DFT results

vacant oxygen site near the boundary between amorphous Al2O3 and the (-201) face of β-phase Ga2O3, z = 4.4 Å into a-Al2O3 (z = 0 at interface 2), bonding neighbors: 3 Al; TASK (remark: one site in one model; shallow levels aren't counted; a nearby site is lower; a lower state of another sort isn't counted; a lower structure may be missing); stable charge with the Fermi level at the VBM of β-Ga2O3: 2 e; stable charge with the Fermi level at the CBM of β-Ga2O3: 1 e